## GaSb in R-3m, (10-11) facet, 11.1 Å thick
HSE06 results
density of states within about 0.2 eV of the Fermi level: 0.330 states/eV per atom

## Ti3PdNi2 in P4/mmm, (110) facet, 7.9 Å thick
PBEsol results
density of states within about 0.2 eV of the Fermi level: 1.257 states/eV per atom

## Sr5Sn2 in C2/c, (001) facet, 12.6 Å thick
vdW-DF-C09 results
density of states within about 0.2 eV of the Fermi level: 0.699 states/eV per atom

## Sn2AsTe in R-3m, (11-20) facet, 6.3 Å thick
r²SCAN results
density of states within about 0.2 eV of the Fermi level: 0.366 states/eV per atom

## Cr2As in P4/nmm, (001) facet, 6.2 Å thick
LDA results
density of states within about 0.2 eV of the Fermi level: 0.908 states/eV per atom
spin polarisation near the Fermi level: 55.49 %
largest spin moment on one atom: 1.413 μB

## Hf3Ti2Se10 in C2/m, 2D slab, 2L
rVV10 results
density of states within about 0.2 eV of the Fermi level: 0.157 states/eV per atom

## Ti2Ni3Si4 in Cmce, (110) facet, 9.4 Å thick
BEEF-vdW results
density of states within about 0.2 eV of the Fermi level: 0.474 states/eV per atom

## NbPdSi in P-62m
HSE12s results
density of states within about 0.2 eV of the Fermi level: 0.718 states/eV per atom

## MgLaZn in P-62m, (10-10) facet, 12.7 Å thick
PBEsol results
remark: doubtful
density of states within about 0.2 eV of the Fermi level: 1.051 states/eV per atom

## ZrRh5Al4 in P4/mmm, (101) facet, 8.7 Å thick
LDA results
density of states within about 0.2 eV of the Fermi level: 0.443 states/eV per atom

## RuPtNi2 in P4/mmm, (110) facet, 9.3 Å thick
PBEsol results
density of states within about 0.2 eV of the Fermi level: 1.311 states/eV per atom

## Rh4Pt5Zn in P4/mmm, (110) facet, 3.9 Å thick
HSE06 results
density of states within about 0.2 eV of the Fermi level: 1.009 states/eV per atom

## HfCuSi2 in P4/nmm
r2SCAN+SOC results
density of states within about 0.2 eV of the Fermi level: 0.373 states/eV per atom

## Nb5Mo in P4/mmm, (110) facet, 4.6 Å thick
r2SCAN+SOC results
remark: doubtful
density of states within about 0.2 eV of the Fermi level: 1.144 states/eV per atom

## BaAu4As2 in C2/m, (100) facet, 12.0 Å thick
r²SCAN results
density of states within about 0.2 eV of the Fermi level: 0.180 states/eV per atom

## YNbN2 in Pnma, (010) facet, 4.9 Å thick
vdW-DF3-opt1 results
density of states within about 0.2 eV of the Fermi level: 0.602 states/eV per atom

## HfTi3Si4 in Pmc21, (010) surface, 10.1 Å film
r2SCAN+rVV10 results
density of states within about 0.2 eV of the Fermi level: 0.682 states/eV per atom

## TaRu5 in P-62m, (10-10) surface, 16.4 Å film
AM05 results
density of states within about 0.2 eV of the Fermi level: 1.071 states/eV per atom

## Pt3AgGa2 in P4/mmm, (110) facet, 6.1 Å thick
r²SCAN results
density of states within about 0.2 eV of the Fermi level: 0.314 states/eV per atom

## AgSnBi in I4mm, (100) facet, 6.7 Å thick
OFR2 results
remark: doubtful
density of states within about 0.2 eV of the Fermi level: 0.486 states/eV per atom

## Ba2Ca7 in P-31m
r²SCAN results
density of states within about 0.2 eV of the Fermi level: 1.260 states/eV per atom

## ScNiAl2 in Cmcm, (001) facet, 13.3 Å thick
r2SCAN+rVV10 results
density of states within about 0.2 eV of the Fermi level: 0.470 states/eV per atom

## Ba4Rh2AuZn in P-6m2, (11-20) facet, 4.5 Å thick
HSE06 results
density of states within about 0.2 eV of the Fermi level: 0.812 states/eV per atom

## Au5In in P2/m
vdW-DF3-opt1 results
density of states within about 0.2 eV of the Fermi level: 0.301 states/eV per atom

## Sc6GeTe5 in C2/m, (100) surface, 10.0 Å film
SOGGA results
density of states within about 0.2 eV of the Fermi level: 0.695 states/eV per atom

## β-WB in Cmcm
PBEsol results
density of states within about 0.2 eV of the Fermi level: 0.400 states/eV per atom
mean Fermi velocity: 6.576 10⁵ m/s

## Sc2PdSi2 in P4/mbm, (100) surface, 6.3 Å film
HSE06 results
density of states within about 0.2 eV of the Fermi level: 0.529 states/eV per atom

## Heusler TaNi2Ga, (110) facet, 10.4 Å thick
r²SCAN results
density of states within about 0.2 eV of the Fermi level: 0.614 states/eV per atom

## SrIrNiZn, film with its surfaces parallel to the (11-20) planes, ~8 Å thick, outermost Ir replaced by Co
vdW-DF2 results
density of states within about 0.2 eV of the Fermi level: 0.908 states/eV per atom
spin polarisation near the Fermi level: -28.75 %
largest spin moment on one atom: 1.502 μB

## MgAuAg3 in Cmcm
HSE06 results
density of states within about 0.2 eV of the Fermi level: 0.255 states/eV per atom

## Pd2Ni in Immm, (010) surface, 9.2 Å film
HSE06 results
density of states within about 0.2 eV of the Fermi level: 0.374 states/eV per atom
spin polarisation near the Fermi level: -37.75 %

## YbAuSb in P6_3mc, (10-10) facet, 16.1 Å thick
SCAN+rVV10 results
density of states within about 0.2 eV of the Fermi level: 0.155 states/eV per atom